Computed values

When an indium substitutional on vanadium (In_V) in Cu3Au-type Ir3V (1 in 8) is calculated with SCAN+rVV10, the electronic DOS in a window of about ±0.4 eV centered on the Fermi energy is 0.561 states/eV per atom.
When a silver substitutional on gold (Ag_Au) (next to 2 Au and 10 Cu) in Cu13Au3 [Amm2] (1 in 6) is calculated with r²SCAN, the electronic DOS in a window of about ±0.4 eV centered on the Fermi energy is 0.281 states/eV per atom.
We ran r²SCAN on the neutral calcium vacancy (V_Ca) (next to 3 Ca, 1 La and 12 Ni) in Ni8LaCa3 [R3m] (36-atom cell) and found that its electronic DOS in a window of about ±0.4 eV centered on the Fermi energy is 0.781 states/eV per atom.
When the neutral zirconium vacancy (V_Zr) (site 3 of 3) in Zr3SeTe5 [P3m1] (36-atom cell) is calculated with rVV10, the electronic DOS in a window of about ±0.4 eV centered on the Fermi energy is 0.441 states/eV per atom.
When Zr3VO [Cmcm] is calculated with PBEsol, the electronic DOS in a window of about ±0.4 eV centered on the Fermi energy is 0.999 states/eV per atom, the spin polarization near the Fermi level is -5.08 % and the maximum site-projected spin moment is 1.148 Bohr magnetons.
When CdHg3S2Te2 [Cm] is calculated with PBEsol+D3, the electronic DOS in a window of about ±0.4 eV centered on the Fermi energy is 0.092 states/eV per atom.
We ran WC on CdIrAlSn [Cmc21] and found that its electronic DOS in a window of about ±0.4 eV centered on the Fermi energy is 0.337 states/eV per atom.
We ran vdW-DF-cx on a neutral carbon interstitial (C_i) in Nb3Hf5CN7 [Pm] (32-atom cell) and found that its electronic DOS in a window of about ±0.4 eV centered on the Fermi energy is 0.330 states/eV per atom.